r²SCAN on r²SCAN+rVV10 geometries run on a-SiO₂ functionalized with OH at 4.1 groups/nm², intact adsorbed Al(NMe2)3, coverage 0.69 per nm² (remark: one small patch, and a learned potential made the glass; the surface is metastable, as it has a lower form; at best metastable, as a reacted form is lower) finished: vacuum-level shift upon adsorption (vs. the adsorbate-free surface) = -0.68 eV
r²SCAN on r²SCAN+rVV10 geometries run on hydroxylated α-Al2O3(0001), with 15.3 bridging OH per nm², intact adsorbed WOF4, coverage 0.73 per nm² finished: vacuum-level shift upon adsorption (vs. the adsorbate-free surface) = 0.83 eV
r²SCAN on r²SCAN+rVV10 geometries run on Si(111) slab with every first-layer Si singly terminated by H, reacted CF2 (turned into CHF2 (with H from the slab, on Si)), coverage 0.87 per nm² (remark: other products may be lower) finished: vacuum-level shift upon adsorption (vs. the adsorbate-free surface) = 0.20 eV
r²SCAN on r²SCAN+rVV10 geometries run on a-HfO₂ functionalized with OH at 6.7 groups/nm², intact adsorbed HNMe2, coverage 0.84 per nm² (remark: one small patch, and a learned potential made the glass) finished: vacuum-level shift upon adsorption (vs. the adsorbate-free surface) = -0.40 eV